* 4H-SiC with a nitrided SiO2 dielectric on its polar faces, Si atom (bonded to 3 O at 1.63 to 1.64 Å and 1 Si at 2.56 Å; 1.4 Å from the defect's centre; 4.1 Å into the amorphous SiO2 from the interface at the C face (000-1) of 4H-SiC) at an O vacancy (charge 0; 5.4 Å into the amorphous SiO2 from the interface at the C face (000-1) of 4H-SiC) in a stack: HSE06 hybrid DFT (remark: one small model of the interface) intrinsic-atomic-orbital (IAO) charge of Si (ground state) 1.40 e
* a-SiO2 on monolayer MoS2, Si atom (bonded to 4 O at 1.57 to 1.77 Å; 3.4 Å from the defect's centre; 4.5 Å into the amorphous SiO2 from the interface) at an O vacancy (charge +2; 2.7 Å into the amorphous SiO2 from the interface) in a stack: HSE06 on HSE06+D3(BJ) geometries (remark: one small model of the interface; atoms move off their sites; not converged with the cell's size) intrinsic-atomic-orbital (IAO) charge of Si (ground state) 1.83 e
* SiO2 on the polar faces of GaN, Si atom (bonded to 4 O at 1.61 to 1.63 Å; 2.9 Å from the defect's centre; 5.3 Å into the amorphous SiO2 from the interface at the N face (000-1) of GaN) at an O vacancy (charge +2; 2.7 Å into the amorphous SiO2 from the interface at the N face (000-1) of GaN) in a stack: HSE06 hybrid DFT (remark: one small model of the interface) intrinsic-atomic-orbital (IAO) charge of Si (ground state) 1.83 e
* Si3N4 with an overlayer of SiO2, Si atom (bonded to 3 O at 1.63 to 1.67 Å and 1 Si at 2.48 Å; 1.3 Å from the defect's centre; 5.3 Å into the amorphous SiO2 from the other interface) at an O vacancy (charge 0; 5.1 Å into the amorphous SiO2 from the interface) in a stack: HSE06 hybrid DFT (remark: one small model of the interface) intrinsic-atomic-orbital (IAO) charge of Si (ground state) 1.41 e
* heteroepitaxial Si0.5Ge0.5 on Si(001) constrained to the substrate's in-plane lattice constant, Si atom (bonded to 1 Si at 2.37 Å and 2 Ge at 2.40 to 2.57 Å; 1.9 Å from the defect's centre; 3.5 Å into the Si0.5Ge0.5 from the interface) at a Ge vacancy (charge -1; spin moment 1 μB; 2.1 Å into the Si0.5Ge0.5 from the interface) in a stack: HSE06 hybrid DFT (remark: one small model of the interface) intrinsic-atomic-orbital (IAO) charge of Si (ground state) 0.06 e
* SiO2 on Si(001), Si atom (bonded to 3 O at 1.60 to 1.63 Å and 1 S at 2.12 Å; bonded to the added S; 3.2 Å into the amorphous SiO2 from the interface) at a Si dangling bond (backed by three O) with added S (charge 0; spin moment 1 μB; 2.9 Å into the amorphous SiO2 from the interface) in a stack: HSE06 hybrid DFT (remark: one small model of the interface) intrinsic-atomic-orbital (IAO) charge of Si (ground state) 1.59 e
* HfO2 on Si(001), Si atom (bonded to 3 Si at 2.35 to 2.43 Å and 1 Hf at 3.15 Å; 0.0 Å from the defect's centre; 0.3 Å into the Si from the interface) at a Si dangling bond (backed by three Si) (charge -1; 0.3 Å into the Si from the interface) in a stack: HSE06 hybrid DFT (remark: one small model of the interface) intrinsic-atomic-orbital (IAO) charge of Si (ground state) -0.39 e
* a-Al2O3 on a-SiO2, Si atom (bonded to 3 O at 1.64 Å and 1 Si at 2.50 Å; 1.3 Å from the defect's centre; 1.9 Å into the amorphous SiO2 from the interface) at an O vacancy (charge 0; 2.9 Å into the amorphous SiO2 from the interface) in a stack: HSE06 hybrid DFT (remark: one small model of the interface) intrinsic-atomic-orbital (IAO) charge of Si (ground state) 1.38 e